Simulation summary

crystal	symmetry	case	method	remark	result
NbTiPb2O6	#123	uniaxially strained by -3% along [110]	DFT (PBEsol)	doubtful	E_strained − E_unstrained 6.174 meV atom⁻¹
Zn2MgO3	#119	biaxial ε_∥ = -0.5%, (100) plane	rigid-ion Morse (force field)	-	E_strained − E_unstrained 0.383 meV atom⁻¹; average in-plane stress (σ_xx + σ_yy)/2 (tensile > 0) -1.033 GPa
Zr2SiGeO8	#47	(010)-plane biaxial strain: -1.5%, cell clamped out of plane	PET-MAD-S 1.6+D3(BJ) (machine-learned potential)	-	E_strained − E_unstrained 10.06 meV atom⁻¹; average in-plane stress (σ_xx + σ_yy)/2 (tensile > 0) -10.37 GPa
SnVS4	-	freestanding sheet, -0.75% equibiaxial in-plane strain	DFT-LDA	doubtful	E_strained − E_unstrained 1.241 meV atom⁻¹; average in-plane stress (tensile positive) -0.710 N/m
TiBa3O5	#140	biaxial ε_∥ = +0.5%, (110) plane	rigid-ion Morse (force field)	-	E_strained − E_unstrained 0.316 meV atom⁻¹; average in-plane stress (σ_xx + σ_yy)/2 (tensile > 0) 0.555 GPa
Ni4PtFe3	#166	biaxial ε_∥ = +0.75%, (0001) plane	EAM (force field)	-	E_strained − E_unstrained 1.339 meV atom⁻¹; average in-plane stress (σ_xx + σ_yy)/2 (tensile > 0) 2.491 GPa
HfTiN2	P4/mmm	+3% shear strain between [110] and [001]	SevenNet-0 (machine-learned potential)	-	E_strained − E_unstrained 2.399 meV atom⁻¹; shear stress τ 2.397 GPa
MoWS2Se2	#187	biaxial ε_∥ = -1%, (0001) plane	rev-vdW-DF2	-	E_strained − E_unstrained 3.049 meV atom⁻¹; average in-plane stress (σ_xx + σ_yy)/2 (tensile > 0) -2.558 GPa